crystal; case; theory; remark; result
gaseous hydrazine (N2H4); "N atom (bonded to 2 H and N; one of 2 alike), isolated molecule"; PBEsol ΔSCF on r²SCAN+rVV10 geometries; -; "N 1s core ionization energy (vacuum-level reference, calibrated using one measured peak) 406.00 eV; N 1s binding energy shift relative to N bonded to 3 H in gas-phase NH3 0.48 eV"
a-SiO2 slab with 4.1 surface OH per nm²; "reaction Mo(cht)(CO)3 → Mo(cht)(CO)2* + CO (Mo(cht)(CO)3 = tricarbonyl(cycloheptatriene)molybdenum) at a full inhibitor layer of acetic acid (bound by AcOH + OH* → C2H3O2* + H2O; 3.4 per nm²), 1.45 nm² cell, gas at 10 Pa"; transition-state theory on HSE06-D3(BJ)//r²SCAN+rVV10; "not checked against measurements; a spectator ligand has slipped on or left its metal; a structure isn't fully relaxed; from a constrained structure, not a true saddle; one patch of a glass that a learned potential made; the separated products may be too high; the slab has a lower form; with estimated vibrations"; "log10 of the net turnover frequency in s⁻¹ at 150 °C, neglecting competing reactions -20.2; log10 of the net turnover frequency in s⁻¹ at 250 °C, neglecting competing reactions -16.5; log10 of the net turnover frequency in s⁻¹ at 350 °C, neglecting competing reactions -14.1"
Zr-doped rutile TiO2 (1 Zr replacing Ti in 8 formula units); (110) film clamped to the lattice of SnO2, space group Cm, the ideal rutile cell's axes a ≤ b; r²SCAN+rVV10; "this method missed its lab check; functionals give different space groups; for one orientation of the dopants; the cell is polar, so this may be a frozen ferroelectric's response; r2SCAN+rVV10 missed a lab check of how strain shifts anatase's soft mode; undoped rutile TiO2 comes out much too soft"; "frequency of the a-polarised soft phonon 48 cm^-1; frequency of the b-polarised soft phonon 48 cm^-1; soft-mode frequency ω_s in the c direction 104 cm^-1; a-axis soft-mode contribution normalized to the a-axis ionic dielectric constant 0.22; relative contribution of the soft mode to the lattice dielectric constant along b 0.22; soft-mode fraction of the ionic dielectric tensor component ε_ion,cc 0.14"
gaseous SiCl2(NCO); name: dichloro(isocyanato)silicon; ωB97M-V without VV10//ωB97X-D3(BJ); -; dipole moment 0.81 D
amorphous In-Ga-Zn oxide (In:Ga:Zn = 1:1:2); "O atom (neighbours Ga at 1.87 Å (which has 4 O), Zn at 1.93 Å (4 O), In at 2.06 Å (3 O); 3.46 Å from the defect) at an O vacancy (charge +1; the missing O was bonded to 1 In, 1 Ga and 2 Zn; nearest metals In at 1.8 Å, Zn at 2.4 Å, Zn at 2.4 Å, Ga at 2.7 Å and Zn at 3.4 Å)"; DFT-r2SCAN; "a learned potential made the glass; this form is never the stable one in HSE06"; "s-like net spin within the atom's PAW radius 0.004 electrons; atomic p spin population (PAW sphere) 0.060 electrons"
amorphous Si3N4 with 4.3 NH2 and 4.3 NH per nm²; "RuO4 adsorbed on a full inhibitor layer of butylamine (bound by BuNH2 → C4H11N*; 1.7 per nm²), 1.16 nm² cell"; r²SCAN+rVV10; "not checked against measurements; one patch of a glass that a learned potential made; the adsorbed precursor is ionized, so this holds only at about one per cell; the slab has a lower form"; molecular adsorption energy, E(surface + molecule) − E(surface) − E(molecule) -1.27 eV
CH3C(O)O* + O* → CH2C(O)O* + OH* step on the (111) surface of Ir; -; optB88-vdW//rev-vdW-DF2; not checked against measurements; surface reaction energy ΔE, each adsorbate in its own cell 0.74 eV
unimolecular decomposition of CoBr(CO)2(g) to Co(CO)2(g) and Br(g); -; r²SCAN-D4//ωB97X-D3(BJ); "not checked against measurements; the double hybrid and the other functionals disagree"; BDE at 0 K 3.37 eV
ZrO2(-111) (monoclinic, clean surface); "surface O atom (bonded to 3 Zr, and to Hf of the adsorbate; 0.3 Å below the adsorbate-free surface's top heavy atom) beside the adsorbed product of the step HfCl3* → HfCl2* + Cl* (earlier: HfCl4 dissociates at its bond to Cl), coverage 0.75 per nm²"; r²SCAN on r²SCAN+rVV10 geometries; the product may have lower forms; "Bader charge on O in the ground state -1.32 e; O Bader charge (core-hole state, incl. hole charge) -0.82 e"
an isolated pair of neutral Li and Ar atoms; lowest electronic state found, relative to the separate atoms; scalar-relativistic r²SCAN; not checked against measurements; "interaction energy at a separation of 2 Å 0.535 eV; interaction energy at a separation of 2.2 Å 0.297 eV; interaction energy at a separation of 2.4 Å 0.191 eV; interaction energy at a separation of 2.6 Å 0.137 eV; interaction energy at a separation of 2.8 Å 0.101 eV; interaction energy at a separation of 3 Å 0.072 eV"
reaction Me-amd* + HI* → HMe-amd* + I* on Ru(0001); HMe-amd: N,N'-dimethylacetamidine, Me-amd: N,N'-dimethylacetamidinate; harmonic transition-state theory on r²SCAN+rVV10//rev-vdW-DF2; the same calculation in rev-vdW-DF2 missed its lab check on barriers; "log10 of the forward rate constant in s⁻¹ at 200 °C, per site at unit coverages 9.9; log10 of the forward rate constant in s⁻¹ at 300 °C, per site at unit coverages 10.1; log10 of the forward rate constant in s⁻¹ at 400 °C, per site at unit coverages 10.2; log10 of the reverse reaction rate per site in s⁻¹ at unit coverages and 300 °C -6.0"
polar o-phase (Pca21) HfO2 containing uncompensated O vacancies at a site concentration of 1.56%; stress-free, Hf32O63 cell, uniform polarization reversal with oxygen crossing the cation planes, through Pbcm; r²SCAN+rVV10; not checked against measurements; "polarisation switching barrier 158.5 meV per formula unit; total energy change on polarization reversal with the dopant configuration frozen 0.0 meV per formula unit; spontaneous polarization P_s (half the switched charge along c) 67.4 μC cm⁻²"
In-Ga-Zn oxide (amorphous, 3:1:1 metal atomic ratio); "In atom (bonded to 6 O; 2.87 Å from the defect) at interstitial H (charge +1; as a hydroxyl; nearest metals In at 2.6 Å, In at 2.6 Å, In at 2.8 Å, In at 2.9 Å and In at 3.1 Å)"; LAK on r²SCAN geometries; "such values missed their lab check, which had only other elements; a learned potential made the glass"; indium-115 quadrupolar coupling C_Q -284 MHz
Zr(NMe2)4 adsorbed on Si(100)-(2×1), with one F on each dimer atom; coverage 0.85 per nm², intact; rev-vdW-DF2//r²SCAN+rVV10; "not checked against measurements; at best metastable, as a reacted form is lower in r2SCAN+rVV10"; adsorption energy (negative if bound) -1.30 eV
AlN(0001), with NH2 on three in four of the top Al atoms and NH3 on the rest; (1,3-cyclohexadiene)(p-cymene)ruthenium adsorbed, 1.00 nm² cell; transition-state theory on rev-vdW-DF2//r²SCAN+rVV10; "not checked against measurements; crowded by its periodic images; the polar slab has an unscreened field"; "activation energy of non-dissociative desorption at 250 °C (Arrhenius) 0.68 eV; log10 of the molecular desorption rate constant in s⁻¹ at 150 °C 9.8; log10 of the molecular desorption rate constant in s⁻¹ at 250 °C 11.3; log10 of the molecular desorption rate constant in s⁻¹ at 350 °C 12.4; log10 of the molecular desorption rate constant in s⁻¹ at 450 °C 13.1"
gaseous HfCpBr2; name: dibromo(cyclopentadienyl)hafnium; B2GP-PLYP-D3(BJ)//ωB97X-D3(BJ); "not checked against measurements; a ground state's spin is unsure"; "EA_ad 0.86 eV; VDE (anion) 1.02 eV"
the aqueous cleavage of the Si-Cl bond of Si(OH)3-Cl by water (helped by HF); 3 further explicit waters, etchant at 1 mol/L, direct path with no adduct; r²SCAN-D4/SMD//B3LYP-D4; "this method missed its lab check; the change with temperature is unreliable"; log10 of the pseudo-first-order Eyring rate constant per bond in s⁻¹ at 80 °C and 1 mol/L etchant 4.2
gas-phase dissociation GaH3(NCMe) → GaH3 + MeCN; NCMe: acetonitrile; PBE0-D3(BJ)//ωB97X-D3(BJ); not checked against measurements; BDE at 0 K 0.60 eV
free pair of neutral magnesium and lead atoms; lowest electronic state found, relative to the separate atoms; scalar-relativistic PBE0; not checked against measurements; "interaction energy at a separation of 0.6 Å 829.2 eV; interaction energy at a separation of 0.7 Å 498.6 eV; interaction energy at a separation of 0.8 Å 315.6 eV; interaction energy at a separation of 0.9 Å 203.3 eV"
monoclinic hafnium(IV) oxide; interstitial C atom, charge +2, C1 symmetry, local vibrational mode: the highest of 3; HSE06 at r²SCAN's lattice; its lab check passed, but had no case like this; harmonic wavenumber ν̃ 1332 cm^-1
zircon-type hafnium(IV) silicate; pair made of a vacancy on the O sublattice and an interstitial H atom, charge 0, spin 1/2, about Cs symmetry, nucleus: Si with 4 O at 1.62 Å, 7.27 Å from the atom with the most spin; r²SCAN on HSE06 geometries; this charge is never the stable one; atomic spin population (Voronoi partitioning) 0.004 electrons
trigonal yttrium oxide fluoride; B dopant on a F site; DFT-HSE06; "the carriers may be the host's own; a charge may not be stable; the host's gap may be too narrow"; "(2−/3−) charge transition level above the VBM 5.89 eV; (2−/3−) charge transition level below the CBM 0.74 eV"
a free-standing (001) film of 6 cation layers cut from polar orthorhombic (Pca21) HfO2; polar axis c, 1×2 cell, with 2 × (OH⁻ added on the positive face and H⁺ added on the negative face), doped with 1 Zr for Hf per 52 Å² cell, dopants in the outermost cation layer at the polarization's positive face; r²SCAN on r²SCAN+rVV10 geometries; the same calculation in r2SCAN+rVV10 missed its lab check; segregation energy from the film's middle (negative if favorable) -0.094 eV per Zr
shorted FeCAP made of (001)-oriented Pca21 Hf0.5Zr0.5O2 and Mo(110) electrodes; 8 cation planes thick, ordered alloy, bcc Mo strained to fit the film, abrupt single-domain model, polarization counted from cubic fluorite, with Nb in place of all the outermost cations and 1/2 O added for each outermost cation at its top interface, polarized toward the top interface, planes counted from the interface that the polarization points away from; r²SCAN+rVV10; not checked against measurements; "mean net Bader charge on the cations of cation layer 7 2.67 e; mean net Bader charge on the cations of cation layer 8 2.27 e"
reaction RhCl(CO)(g) + e⁻ → RhCl(g) + CO⁺(g) + 2e⁻; -; B2GP-PLYP-D3(BJ)//ωB97X-D3(BJ); "not checked against measurements; a ground state's spin is unsure"; 0 K thermochemical threshold energy 16.05 eV
4H-carborundum; pair made of a N dopant on a C site and an interstitial N atom, 4H polytype, charge 0, on the C site with 4 Si at 1.88 to 1.90 Å, atom: Si with 1 N at 1.69 Å and 3 C at 1.85 to 1.88 Å, 1.7 Å from the defect; PBEsol ΔSCF on r²SCAN geometries; "such values missed their lab check; the frozen core may make Si's shifts 10 to 20% too large"; "silicon 2p core-electron binding energy minus its value at the same site in the defect-free lattice -0.10 eV; Si 2p core-level shift with respect to the site-averaged pristine bulk value -0.07 eV"
gas-phase reaction Rh(Me-amd)(cod) → Rh(Me-amd) + cod; Me-amd: N,N'-dimethylacetamidinato, cod: 1,5-cyclooctadiene; a collision-limit estimate on PBE0-D3(BJ); "not checked against measurements; a ground state's spin is unsure"; "upper-limit estimate of log10(k_∞ / s⁻¹) at T = 200 °C -19.9; upper-limit estimate of log10(k_∞ / s⁻¹) at T = 300 °C -12.8; upper-limit estimate of log10(k_∞ / s⁻¹) at T = 400 °C -7.8"
In-Ga-Zn oxide (amorphous, 2:1:3 metal atomic ratio); hydroxyl's O at interstitial H (charge +1); HSE06 ΔSCF on r²SCAN geometries; "a learned potential made the glass; some sites include a lasting rearrangement of the glass"; site-to-site variation (1σ) in the O 1s core-level shift across 8 sites 0.47 eV
hydrogen interstitial (H_i) in a-In-Ga-Zn-O with In:Ga:Zn = 2:1:1; 171-atom sample no. 4; HSE06 (relaxed in HSE06) + transition-state theory with r²SCAN prefactors; "a learned potential made the glass; the activation energy is too high, to judge by measurements"; "log10(D [cm²/s]) (q = +1, T = 100 °C) -16.2; log10(D [cm²/s]) (q = +1, T = 200 °C) -13.4; log10(D [cm²/s]) (q = +1, T = 300 °C) -11.6; log10(D [cm²/s]) (q = +1, T = 400 °C) -10.3"
(111)-oriented cubic L12 Al3Li at a coverage of one carbon adatom per cell; 111 Å² surface cell; r²SCAN + Boltzmann transport; this method missed its lab check on pure metals; "surface diffuseness 1 − p (0 = fully specular) 0.777; surface-scattering contribution to the resistivity–thickness product per surface, thick-film limit 11.25 μΩ cm nm; diffuse electron scattering cross section per defect 10.1 Å²; ρt (defective) − ρt (clean), scaled to an areal defect density of 1 nm⁻² 1.46 μΩ cm nm"
intermediate in the aqueous cleavage of the Ge-Ge bond of GeH(OH)2-GeH3 (a cluster model of germanium) by water; "3 further explicit waters, in pure water, direct path with no adduct; at this point: with the bond broken and a new group on the center"; ωB97M-V/SMD//B3LYP-D4; -; "IAO-derived charge of the germanium center 1.49 e; leaving Ge atom charge (IAO) -0.34 e"
zinc-blende GeSi; P dopant on a Ge site, ordered model, charge +1, no free-carrier scattering, 1e20 defects/cm³; PBEsol (partly with r²SCAN force constants) + T-matrix and Boltzmann transport; "the same calculation in r2SCAN missed its lab check on dopants that give free carriers; the real, disordered material conducts heat much less well"; "mode-averaged phonon-defect scattering rate at ν = 0.5 THz 0.0044 ns⁻¹; mode-averaged phonon-defect scattering rate at ν = 1 THz 0.072 ns⁻¹; mode-averaged phonon-defect scattering rate at ν = 1.5 THz 0.40 ns⁻¹; mode-averaged phonon-defect scattering rate at ν = 2 THz 2.0 ns⁻¹; mode-averaged phonon-defect scattering rate at ν = 3 THz 32 ns⁻¹; mode-averaged phonon-defect scattering rate at ν = 4 THz 57 ns⁻¹"